Calculated properties

Formula; System; Theory; Remark; Result
bare TiN(100); "Cl atom (bonded to Si, and to Ti of the surface; one of 2 alike) of intact adsorbed SiH2Cl2, coverage 0.86 per nm²"; r2SCAN on r2SCAN+rVV10 geometries; at best metastable, as a reacted form is lower; "net Bader charge of the chlorine atom in the ground state -0.76 e; Bader charge of Cl with the core hole (hole charge included) -0.09 e; gain in QTAIM electron population of the adsorbate due to the core hole (exaggerates the charge transfer) 0.56"
tetragonal P42/nmc Hf0.5Zr0.5O2 with Ge substituting 6.25% of the cations; in-plane cell vectors of the polar phase's (111) plane scaled by -1% biaxial strain, own orientation of lowest energy, one special quasi-random Hf15Zr15Ge2O64 cell; r2SCAN+rVV10; the tetragonal cell is distorted, and is tetragonal only on average; "average Born effective charge of Ge 3.96 e; average Born effective charge of Hf 5.24 e; average Born effective charge of Zr 5.32 e; average Born effective charge of O -2.60 e"
gas-phase reaction GeMe3(NSi2H6) → GeMe3 + NSi2H6; NSi2H6: disilylamido; ωB97M-V//PBE0-D3(BJ); not checked against measurements; "bond dissociation energy at 298 K (as an enthalpy) 406.5 kJ/mol; ΔG (298 K, 1 bar) 348 kJ/mol; ΔG (500 K, 1 bar) 309 kJ/mol; ΔG (700 K, 1 bar) 271 kJ/mol"
CF2 adsorbed on amorphous SiO2 with 4.1 F per nm²; coverage 0.69 per nm², reacted: its C on 1 O and 1 Si, inserted into a surface bond, and in the surface 1 Si-O bond opened; rev-vdW-DF2//r2SCAN+rVV10; "not checked against measurements; one small patch, and a learned potential made the glass; the surface is metastable, as it has a lower form; other products may be lower"; energy change on reactive adsorption of the gas-phase molecule (negative if exothermic) -1.56 eV
splitting of surface-bound CoF into adsorbed cobalt and fluorine atoms on Co(0001); -; rev-vdW-DF2; this method missed its lab check; energy barrier for the surface reaction from the adsorbed initial state 0.66 eV
Ag at the Σ19 (331)[1-10] symmetric tilt grain boundary in fcc Cu; on Cu sites, solute coverage 3.59 atoms/nm²; r2SCAN + Landauer transport; "this method missed its lab check on pure metals' clean boundaries; may not be converged"; "excess specific resistance relative to the clean boundary 0.058 fΩ m²; areal resistance 0.313 fΩ m²; 1 − T̄ (T̄ = mean electron transmission probability) 26.6 %; Landauer conductance divided by cross-sectional area 0.8491 ×10¹⁵ S/m²"
amorphous Si3N4 film surface with NH2 and NH site densities of 4.3 and 4.3 nm⁻², respectively; "MoO2Cl2 adsorbed on a full inhibitor layer of acetylacetone (enol) (bound by Hacac + NH2* → C5H7O2* + NH3; 3.4 per nm²), supercell area of 1.16 nm²"; transition-state theory on optB88-vdW//r2SCAN+rVV10; "not checked against measurements; one patch of a glass that a learned potential made; the slab has a lower form; with estimated vibrations"; "Arrhenius activation energy of molecular desorption at 400 °C 0.86 eV; log10 k_des (k_des in s⁻¹) for desorption of the intact molecule at 250 °C 9.0; log10 k_des (k_des in s⁻¹) for desorption of the intact molecule at 400 °C 10.9; log10 k_des (k_des in s⁻¹) for desorption of the intact molecule at 550 °C 12.0"
SiH* → H* + Si* on F-precovered Ru(0001) (11.8 F/nm²); A = 1.02 nm²; harmonic transition-state theory on RPBE//rev-vdW-DF2; "an adsorbed state may be short-lived; only an estimate, as no saddle converged"; "200 °C forward rate constant, log10(k/s⁻¹) 3.8; 300 °C forward rate constant, log10(k/s⁻¹) 5.4; 400 °C forward rate constant, log10(k/s⁻¹) 6.6"
gas-phase reaction InH2Ph → InH + C6H6; -; transition-state theory on r2SCAN-D4//PBE0-D3(BJ); not checked against measurements; "log10 of the high-pressure-limit unimolecular rate constant k∞ in s⁻¹ at 200 °C -9.3; log10 of the high-pressure-limit unimolecular rate constant k∞ in s⁻¹ at 300 °C -5.3; log10 of the high-pressure-limit unimolecular rate constant k∞ in s⁻¹ at 400 °C -2.5"
wurtzite-type GaN with boron substituted on 16.7% of the cation sites; (0001) film, biaxial strain ε = -1%, one Ga40B8N48 quasirandom cell, no domain walls; r2SCAN+rVV10; "this method missed its lab check; functionals disagree widely"; effective piezoelectric coefficient d33,f of a clamped film along the film normal -0.10 pm/V
bare Ir(111) slab; "surface Ir atom (bonded to 9 Ir, and to N of the adsorbate; 0.1 Å above the adsorbate-free surface's top heavy atom; one of 2 alike) beside reacted SiH(NMe2)3 (split into C6H18N3Si (on Ir) and H (on Ir)), at a coverage of 0.98/nm²"; PBEsol ΔSCF on r2SCAN+rVV10 geometries; "its lab check passed, but had no case like this; other products may be lower"; "Ir 4f7/2 binding energy (referenced to the Fermi level, calibrated to one measured line) 60.68 eV; E_B(Ir 4f7/2) − E_B(substrate Ir 4f7/2) -0.13 eV"
one-electron reduction of [CoCl2(H2O)4]⁺ to [CoCl2(H2O)4] in aqueous solution; -; PBE0-D3(BJ)/SMD//B3LYP-D4 with no outer waters and a literature proton hydration energy; "the same calculation in ωB97M-V/SMD missed its lab check; the method's mean absolute error on like measurements is 0.38 V; a closed shell was kept, though an open one is lower"; E°_red (vs. SHE) 2.22 V
amorphous mixed oxide of indium, gallium and zinc in the atomic proportions 4:2:3; "O atom (bonded to 2 In and 1 Ga; 2.48 Å from the defect) at interstitial H (charge -1; as H on metal; nearest metals In at 1.8 Å, In at 2.1 Å, Zn at 2.5 Å, Ga at 2.5 Å and Zn at 3.2 Å)"; r²SCAN; "such values missed their lab check; a learned potential made the glass; usually not the lowest form at this charge"; "¹⁷O quadrupole coupling constant (C_Q) 4.76 MHz; quadrupole asymmetry parameter η 0.34"
SiI2CH3* → SiICH3* + I* on the Si-terminated NbSi2(10-12) surface; -; RPBE//rev-vdW-DF2; -; energy barrier for the surface reaction from the adsorbed initial state 0.14 eV
dicobalt hexacarbonyl tert-butylacetylene adsorbed on bare cubic TaN(100), distorted; undissociated, 0.65 molecules/nm²; rev-vdW-DF2; "partly dissociated, with a bond stretched by over 18%; the thin slab distorts; the surface is metastable, as it has a lower form"; shortest bond from adsorbate O to surface Ta 2.13 Å
one F atom replacing one O atom in amorphous In-Ga-Zn oxide (In:Ga:Zn atomic ratio 10:1:1); O site originally coordinated by Ga (1.87 Å) and two In (2.19 and 2.31 Å); HISS; "a learned potential made the glass; not checked against measurements; one site in one model"; "ΔE_rxn of O vacancy filling (½F2 reference, charge 0 → +1, E_F = E_C, negative when favored) -5.44 eV; ΔE_rxn of O vacancy filling (½F2 reference, charge +2 → +1, E_F = E_C, negative when favored) -5.03 eV"